| Compound | Space group | Theory | Elastic Debye temperature θD [K] |
|---|---|---|---|
| hexagonal CuAgCs2Te2 | P-6m2, #187 | DFT (PBEsol) | 173.1 |